Fe2 Ni3 Pt3 (space group P-4m2) was studied in DFT-r2SCAN, where its magnetic moment equals 1.3 μB per atom.